## bare Mo(110), one impact of a neutral 25 eV Ar atom, incident along the normal, aimed at a point 0.1 Å from the highest Mo atom, on a line that passes 0.10 Å from Mo at the top and 1.47 Å from Mo 2.1 Å below the top, slab at 0 K, depths below the host's highest atom, negative above it
r2SCAN molecular dynamics results
remark: one trajectory, not a mean
kinetic energy of the target slab 41.7 fs into the simulation: 14.60 eV
kinetic energy of the target slab 53.7 fs into the simulation: 9.70 eV
kinetic energy of the target slab 65.3 fs into the simulation: 10.60 eV
kinetic energy of the target slab 76.8 fs into the simulation: 8.35 eV
kinetic energy of the target slab 120.3 fs into the simulation: 4.01 eV
kinetic energy of the target slab 330.8 fs into the simulation: 4.73 eV

## wurtzite AlN in P63mc, Ag on Al's site, charge +1, spin 3/2, about C3v symmetry, nucleus: Al with 4 N at 1.88 to 1.89 Å, 3.14 Å from the atom with the most spin, mean of 3 alike
PBEsol on HSE06 geometries results
remark: the isotropic part lacks core polarization
isotropic component of the aluminum-27 hyperfine interaction: -2.84 MHz
²⁷Al anisotropic hyperfine constant b (A∥ = a + 2b): 0.48 MHz

## hydroxylated (001) face of monoclinic-phase HfO$_2$ bearing 7.6 bridging OH groups per square nanometer, surface O atom (bonded to H and 2 Hf; donating an H bond to O; 0.3 Å below the adsorbate-free surface's top heavy atom) beside the adsorbed product of the step O-H* + (O)2HfCl2* → (O)3HfCl* + HCl (earlier: HfCl4 binds at O-H and loses Cl as HCl, then the grafted group loses Cl as HCl to another O-H), coverage 0.95 per nm²
r2SCAN ΔSCF on r2SCAN+rVV10 geometries results
remark: its lab check passed, but had no case like this; the product may have lower forms
O 1s binding energy (referenced to the vacuum level of the adsorbate-free surface, calibrated to one measured line): 536.23 eV
XPS chemical shift of O 1s from the substrate component: 0.92 eV
initial-state contribution to the O 1s core-level shift relative to the substrate peak: 0.14 eV
final-state term of ΔE$_B$(O 1s) relative to the substrate peak: 0.78 eV

## amorphous InGaZnO$_4$ quenched at 3 K/ps, O atom (of a hydroxyl; neighbours Ga at 1.84 Å (which has 4 O), Zn at 2.02 Å (5 O); H at 0.983 Å; 0.98 Å from the defect) at interstitial H (charge +1; as a hydroxyl; nearest metals Ga at 2.4 Å, Zn at 2.5 Å, In at 2.9 Å, Zn at 3.0 Å and Ga at 3.3 Å), 1 eV broadening, energy scale calibrated to ZnO's measured peak
r2SCAN with a full core hole results
remark: not checked against measurements; a learned potential made the glass
O K-edge absorption cross section at the 1st of 2 peaks: 1.40 Mb
O K-edge XAS intensity at the top of peak 2 of 2 (as a cross section): 0.52 Mb